Simulation summary

HISS predicts that N on O's site near the interface of SiO2 on Si(001) (1.3 Å from interface 2 in a-SiO₂, coordinated by 2 Si) (remark: one site in one model; shallow levels aren't counted; includes a wider rearrangement of the stack) has a stable charge with the Fermi level at the VBM of Si of 0.00 e and a stable charge with the Fermi level at the CBM of Si of -1 e.